Simulation summary

Task: estimate the HSE06 on r2SCAN geometries result for Ru interstitial in a-Al3O3N (charge +1, Fermi level at mid-gap, mean over cells' lowest sites) (remark: not checked against measurements; a learned potential made the glass).
Answer: solution energy relative to a free ruthenium atom -2.26 eV

Task: estimate the r2SCAN ΔSCF on r2SCAN+rVV10 geometries result for a surface Ga atom (bonded to 3 O, and to C of the adsorbate; 1.0 Å below the adsorbate-free surface's top heavy atom) beside reacted AlEt3 (split into C4H10Al (on O) and C2H5 (on Ga)) on clean surface of InGaZnO4 in the amorphous phase (coverage 0.86 per nm²) (remark: its lab check passed, but had no case like this; one small patch, and a learned potential made the glass; its calibration, in a metal, may not carry over; other products may be lower).
Answer: gallium 2p3/2 ionisation energy referred to the adsorbate-free surface's vacuum level after calibration against a single measured line 1123.10 eV

Q: What does PBEsol + Landauer transport give for the Σ7 (111) twist grain boundary in fluorite CoSi2 (remark: the same calculation in r2SCAN missed its lab check on pure metals' clean boundaries)?
A: The resistance-area product is 1.81 fΩ m², the average reflection probability R is 60.2 % and the Landauer G/A is 0.3320 ×10¹⁵ S/m².

Q: What does CCSD(T)//ωB97X-D3(BJ) give for electron ionization of gaseous Co(CO)(NO)(OH2) with neutral loss of Co(NO)(OH2) to leave CO⁺ and 2 free electrons (remark: not checked against measurements; some of this molecule's thresholds have a large triples correction)?
A: The thermodynamic threshold (T = 0 K) is 15.59 eV.

Task: estimate the scalar-relativistic Hartree-Fock result for a two-atom system of uncharged Cr and Mo in free space (lowest electronic state found, head-on collision, by centre-of-mass energy) (remark: not checked against measurements).
Answer: distance of closest approach at 3000 eV 0.4081 Å

Q: What does DLPNO-CCSD(T)/CBS//B3LYP-D4 plus ωB97M-V/SMD solvation give for the Si(NH2)2F-NHSiH3 + H2O reaction in aqueous solution (Si–N cleavage, silicon nitride cluster model) (1 further explicit water, in pure water, an alternative to the lowest path found, associative path) (remark: this method missed its lab check; ωB97M-V's Si-N barriers are far below those from measured etch rates)?
A: The ΔG‡ at 25 °C (maximum rise in G from the reactants or any prior minimum) is 84.1 kJ/mol.

Q: What does PBE0-D3(BJ)//ωB97X-D3(BJ) give for the gas-phase dissociative ionization e⁻ + In(OMe)2 → In(OMe)⁺ + OCH3 + 2 e⁻ (remark: not checked against measurements)?
A: The thermodynamic threshold (T = 0 K) is 9.21 eV.

Q: What does scalar-relativistic MP2 give for a two-atom system of uncharged C and Hf in free space (lowest electronic state found, relative to the separate atoms) (remark: not checked against measurements; lacks spin-orbit coupling, which matters here)?
A: The two-body interaction energy at 1.5 Å separation is -2.688 eV and the two-body interaction energy at 1.6 Å separation is -4.153 eV.